Simulation summary

formula	space group	theory	remark	net spin moment [Bohr magnetons per atom]
monoclinic CdS2	P2_1/c	r2SCAN+rVV10	-	0.00
rhombohedral Mo13Se25	R3	r2SCAN	-	0.00
tetragonal Hf2GeAs3	P-4m2	r2SCAN	-	0.00
monoclinic Ag2CoGeO4	Pc	r2SCAN+U	the magnetic order is undecided	0.00
normal spinel magnesium orthotitanate	Fd-3m	r2SCAN	-	0.00
tetragonal Sc2Co2In	P4/mbm	r2SCAN	the magnetic order is undecided	0.37
monoclinic silicon nitride	C2/m	r2SCAN	-	0.00
monoclinic Sn3O2Br2	C2/m	r2SCAN+rVV10	-	0.00
rhombohedral ZrNb3C4	R-3m	r2SCAN	-	0.00
monoclinic Cu2IrO5	C2/c	r2SCAN	-	0.00
CoPt2Cu	P4/mmm	r2SCAN	-	0.00
La16AgBiIn14O48	P1	r2SCANh	-	0.00
chalcopyrite magnesium silicon nitride	-	r2SCAN	-	0.00
tetragonal Ca3Zn2Ta2SiO12	I4_1/acd	r2SCAN	-	0.00
trigonal AlGeAsO6	P321	r2SCAN+rVV10	-	0.00
monoclinic zinc phosphorus trisulfide	C2/m	HSE06	-	0.00